[PET-OMat-S (machine-learned potential)] V₃TaN₃ (C2/m): energy of mixing from V4N3 and Ta4N3 in the I4/mmm structure = 8.438 meV/atom